Computed values

BaGa (R-3m), uniaxial strain ε = +1.5% along [11-20] | HISS | strain energy: 1.044 meV atom⁻¹ | axial stress under uniaxial loading (tensile positive): 0.739 GPa
zinc blende BeSe, biaxial ε_∥ = +1.6%, (110) plane | DFT-r2SCAN | strain energy: 4.847 meV atom⁻¹ | average in-plane stress (tensile positive): 2.818 GPa
ScGaN2 (Cm), +2% [010] uniaxial strain, lateral dimensions fixed | PET-OMAD-S (machine-learned potential) | strain energy: 3.900 meV atom⁻¹ | axial stress under uniaxial loading (tensile positive): 4.962 GPa
half-Heusler TiCoSb, uniaxial strain ε = -1% along [110] | r2SCAN-L | strain energy: 1.212 meV atom⁻¹ | axial stress under uniaxial loading (tensile positive): -1.961 GPa
GeSiO4 (I4_1md), uniaxial strain ε = +1% along [110] | rigid-ion Morse (force field) | strain energy: 0.941 meV atom⁻¹ | axial stress under uniaxial loading (tensile positive): 3.338 GPa
Sr2IrCd (Cm), biaxial ε_∥ = +1.5%, (001) plane | MACE-MPA-0 (machine-learned potential) | strain energy: 4.285 meV atom⁻¹ | average in-plane stress (tensile positive): 1.227 GPa
In4P3As (P3m1), +0.8% uniaxial strain along [0001] | DFT-PBEsol | strain energy: 0.561 meV atom⁻¹ | axial stress under uniaxial loading (tensile positive): 0.865 GPa
orthorhombic CsPbBr3, uniaxial strain ε = +1.6% along [001] | vdW-DF3-opt2 | strain energy: 0.596 meV atom⁻¹ | axial stress under uniaxial loading (tensile positive): 0.324 GPa
Y2LuAlO6 (R-3), biaxial ε_∥ = +2%, (10-10) plane | DFT-r2SCAN | strain energy: 8.526 meV atom⁻¹ | average in-plane stress (tensile positive): 5.518 GPa
BaMgAg2V2O8 (P-3), +2.25% [1-100] uniaxial strain, lateral dimensions fixed | DFT-r2SCAN | strain energy: 3.268 meV atom⁻¹ | axial stress under uniaxial loading (tensile positive): 3.340 GPa
Na2LaScSeS3 (Pm), biaxial ε_∥ = -1%, (010) plane | r2SCAN+rVV10 | strain energy: 1.444 meV atom⁻¹ | average in-plane stress (tensile positive): -1.012 GPa
GePTe3 (R-3), -1.5% biaxial strain in the (0001) plane | DFT (LDA) | strain energy: 3.856 meV atom⁻¹ | average in-plane stress (tensile positive): -1.521 GPa